First-principles data

## tetragonal Ba2Cs2AsSb (P4mm), pressure: 2 GPa
r2SCAN+D4 results
lowest zone-center optical phonon frequency (negative if imaginary): 31.84 cm^-1

## ScPd2Cu (I4/mmm)
DFT (PBEsol) results
V/N: 14.8 Å3/atom

## tetragonal PbHf3Ba4O12 (P4/mmm)
DFT (r2SCAN) results
V/N: 14.8 Å3/atom

## Cd5SSe4 (R3m)
sX-LDA results
theoretical minimum direct band gap: 1.237 eV

## orthorhombic Pb4O2F2IBr (Cmm2)
SevenNet-0+D3(BJ) (machine-learned potential) results
ΔE_f: -1.58 eV per atom

## tetragonal Al4AsS3 (I4/mmm), uniaxial strain ε = +1.2% along [001]
TM results
theoretical band gap: 0.00 eV

## hexagonal Al6Ga2Mn (P-62m)
DFT (r2SCAN) results
density of states within about 0.2 eV of the Fermi energy: 0.320 states/eV per atom

## tetragonal Mg2KRbSb2 (P4mm)
DFT (PBEsol) results
V/N: 32.1 Å3/atom